L10 AuPd (space group P4/mmm) was studied in DFT (PBE) (remark: doubtful: it includes the strain energy of another functional's geometry), where its mixing energy relative to Pd and Au in the Fm-3m structure equals -78.72 meV/atom.